hydroxylated α-cristobalite SiO2(101) (single silanols, 4.9 OH/nm²), reaction O-SiHCl(OH)* + H2O → O-SiH(OH)2* + HCl (co-reactant's ligand exchange; following O-H* + SiHCl3 → O-SiHCl2* + HCl and then O-SiHCl2* + H2O → O-SiHCl(OH)* + HCl; the grafted Si is bonded to one O of the surface), 1.63 nm² surface cell by transition-state theory on HSE06-D3(BJ)//r²SCAN+rVV10 (remark: r2SCAN+rVV10 missed its lab check on barriers; a higher saddle may lie on the way) => log10 of the reaction rate per free site (s⁻¹) from the gas phase at 1 Torr and 100 °C -4.0, log10 of the reaction rate per free site (s⁻¹) from the gas phase at 1 Torr and 200 °C -3.0, log10 of the reaction rate per free site (s⁻¹) from the gas phase at 1 Torr and 300 °C -2.3, log10 of the reaction rate per free site (s⁻¹) from the gas phase at 1 Torr and 400 °C -1.8, log_10 k(100 °C) for barrier crossing by the adsorbed reactant (k in s⁻¹) -2.5, log_10 k(200 °C) for barrier crossing by the adsorbed reactant (k in s⁻¹) 0.5